Calculated properties

At the r2SCAN level, monoclinic Nd2CeLa3N6 in C2/m shows a resistivity times mean free path along worst axis of 33.5 ×10⁻¹⁶ Ω m².